Simulation summary

formula; symmetry; system; functional; remark; result; lab value
ScPtCuZn; I-4m2; on the lattice of ScPtPdZn; HSE06; -; "density of states within about 0.2 eV of the Fermi energy 0.469 states/eV per atom; Fermi-surface average of v_F 5.546 10⁵ m/s"; -
PoO2; Fm-3m; +3% biaxial strain in the (001) plane; SOGGA; -; calculated band gap 1.2 eV; -
GeF4; I-43m; at 1 GPa; HSE06+D3; -; "lattice parameter along the a axis 5.310 Å; calculated density 3.296 g/cm³; avg. NN distance r_NN 1.689 Å; shortest Ge nearest-neighbour distance 1.689 Å; largest Ge–ligand distance in the first coordination shell 1.689 Å"; "GeF4 (I-43m) at ambient pressure: density 3.148 g/cm³ (solid); GeF4 (cubic, I-43m) at ambient pressure: a = 5.485 Å (213 K)"
Al5SbAs4; Immm; -; SCAN; doubtful: it includes the strain energy of another functional's geometry; heat of formation -0.2 eV atom⁻¹; -